DFT results

We ran HSE06 at r2SCAN's lattice on N on Si's site next to Pt on Si's site in diamond cubic Si (space group Fd-3m) (charge +1, C3v symmetry) and found that its average N–Si bond length (3 bonds of the defect N, 64-site supercell) is 1.909 Å. We ran HSE06 at r2SCAN's lattice on the As–N complex (As_Si–N_C) in 4H-SiC (space group P63mc) (4H polytype, charge state 0, point group Cs) and found that its average distance between the defect N atom and 3 neighboring Si atoms is 1.753 Å.